monoclinic Na2CN2 (C2/m) by SevenNet-0 (machine-learned potential) (remark: doubtful) → volume 13.5 Å³ per atom
Si2C (I41/amd), (110) surface, 4.6 Å film by HSE06 → computed energy gap 0.45 eV